Ca6SnZn5 [Immm] | DFT (r2SCAN) | calculated band gap with SOC: 0.00 eV
PbS [Pm-3m] | hybrid DFT (HSE06) | calculated band gap with SOC: 0.00 eV [experiment: PbS (galena, Fm-3m): band gap 0.4 eV]
Fe3Ta [R3m] | DFT (r2SCAN) | calculated band gap with SOC: 0.00 eV
HgCdF2 [R-3m] | hybrid DFT (HSE06) | calculated band gap with SOC: 0.00 eV
AlCaIr2Ta [I-4m2] | DFT (r2SCAN) | calculated band gap with SOC: 0.00 eV
Y4Bi3 [I-43d] | r²SCAN+rVV10 | calculated band gap with SOC: 0.00 eV
MgP6Pt4 [C2/c] | hybrid DFT (HSE06) | calculated band gap with SOC: 0.00 eV
AuIr2La6Te3 [C2/m] | r²SCAN+rVV10 | calculated band gap with SOC: 0.00 eV